SrPdPt$_{3}$B (space group P6/mmm)
functional: r²SCAN
atomic volume: 16.7 Å^3/atom

C16H13N3O2 (space group P-1)
functional: r²SCAN+rVV10
atomic volume: 9.4 Å^3/atom

Y$_{8}$P$_{3}$Te$_{3}$S (space group R$\bar{3}$m)
functional: r²SCAN+rVV10
atomic volume: 26.3 Å^3/atom

Cu$_{3}$Se$_{2}$Br (space group Cc)
functional: r²SCAN
atomic volume: 21.1 Å^3/atom